Compound  Case  Method  Remark  Result
N2H4 adsorbed on Ir(211) precovered with 1.6 (EtCp) per nm²  1.82 nm² cell  rev-vdW-DF2  this method missed its lab check on clean surfaces; the clean surface's cell may differ in width  change in E_ads with respect to the pristine surface (positive = less strongly bound) 0.44 eV
fluorinated α-Al2O3(0001), with 5.1 terminal F and 5.1 bridging F per nm²  recoil ejection of AlF from the surface, kick along the outward normal to the group AlF as a whole with ligands that it shared with its neighbours, which has 5 Al-O and 2 F-Al bonds to the surface and whose Al lies 3.24 Å below the highest atom, 1.37 nm² cell at 0 K  r2SCAN molecular dynamics  not checked against measurements  outward translational energy of desorbed AlF2 (estimated, 33.07 eV recoil) 0.34 eV; outward translational energy of desorbed AlF (estimated, 34.12 eV recoil) 1.89 eV; outward translational energy of desorbed AlF (estimated, 49.69 eV recoil) 25.74 eV
NiCl adsorbed on Ni-terminated δ-Ni2Si(100) (axes b < a < c) precovered with 7.6 CH3 per nm²  1.05 nm² cell  RPBE//rev-vdW-DF2  the same calculation in rev-vdW-DF2 missed its lab check on clean surfaces; the surface itself rearranges; the layer rearranges into a higher form than its reference, and a lower one may exist; the search may have missed a lower arrangement of the layer  formation energy relative to Ni(s), HCl(g) and H2(g) 0.29 eV; change in E_ads with respect to the pristine surface (positive = less strongly bound) 1.32 eV
bare (0001)-oriented slab of hexagonal La2O3  O atom (in OH; bonded to H, and to 3 La of the surface; donating an H bond to O) of reacted H2O2 (split into 2 × OH (on La)), areal coverage of 0.83 per square nanometer  HSE06 ΔSCF on r2SCAN+rVV10 geometries  not checked against measurements; other products may be lower; a little less sure, as it converged slowly  ΔE_B(O 1s) relative to gas-phase H2O2 (O bonded to H and O) -5.76 eV